First-principles data

r²SCAN gives Pt3Fe2Ti in Pmmm, No. 47 a mean Bader basin volume (Ti) of 9.2 Å³, a mean Bader basin volume (Fe) of 10.4 Å³ and a mean Bader basin volume (Pt) of 18.6 Å³.

HSE06 predicts that ScOF in Fddd, No. 70 has a calculated band gap of 6.7 eV.

r²SCAN+U predicts that CeNaP2O7 in Pnma, No. 62 has an energy of formation of -3.0 eV per atom.

r²SCAN predicts that HfRhZn11 in C2/m has a nearest neighbours (Zn–Zn) of 2.51 Å, a nearest neighbours (Rh–Zn) of 2.52 Å and a nearest neighbours (Hf–Zn) of 3.02 Å.